Simulation summary

## N-decorated O vacancy near the interface of amorphous Hf0.5Zr0.5O2 on amorphous SiO2, 1.2 Å deep in a-Hf0.5Zr0.5O2, measured from interface 1
HISS results
remark: one site in one model; the defect moves or rebonds away from this site; includes a wider rearrangement of the stack; an unsure charge correction; the same calculation in HSE06 missed its lab check
defect level (+4/-1) above E_V of a-Hf0.5Zr0.5O2: 2.83 eV